DFT results

ordered In<sub>0.25</sub>Ga<sub>0.75</sub>S (P3m1) was studied in PBE0, where its calculated bandgap equals 2.85 eV.